1. silicon, substitutional tungsten, charge 0, spin 1, about Td symmetry, nucleus: Si with 4 Si at 2.36 Å, 3.88 Å from the atom with the most spin, mean of 12 alike: PBEsol on HSE06 geometries net spin on the atom (in its Voronoi cell) 0.021 electrons
2. 4H-silicon carbide, oxygen interstitial neighboring a hydrogen interstitial, 4H polytype, charge 0, spin 1/2, about C1 symmetry, nucleus: C with 4 Si at 1.87 to 1.90 Å, 4.48 Å from the atom with the most spin: r2SCAN on HSE06 geometries (remark: this charge is never the stable one) net spin on the atom (in its Voronoi cell) 0.012 electrons
3. m-hafnium oxide, molybdenum substitutional on hafnium, charge -2, spin 1, about C1 symmetry, nucleus: Hf with 7 O at 2.03 to 2.25 Å, 3.16 Å from the atom with the most spin: r2SCAN on HSE06 geometries (remark: this charge is never the stable one) net spin on the atom (in its Voronoi cell) -0.007 electrons